Calculated properties

tetragonal MgCdSc3Ag (I4/mmm, No. 139) by HSE06 -> DOS near EF (about ±0.4 eV) 0.588 states/eV per atom, G_Hill 41.70 GPa, Young's modulus (Voigt–Reuss–Hill average) 103.8 GPa, ν (Hill average) 0.245, polycrystalline longitudinal sound velocity 5.049 km s⁻¹, transverse elastic wave velocity in the polycrystal 2.934 km s⁻¹
Chevrel-phase Mo3Te4 by HSE06 -> calculated maximum bandgap in the neighbourhood of the Fermi energy 0.966 eV [measured: band gap = 0 eV (hR15, a metal, no gap)]